First-principles data

With SevenNet-l3i5 (machine-learned potential), we obtain for SrCaAu$_2$As$_2$ (Imm2, no. 44) an E$_{form}$ of -0.9 eV/atom.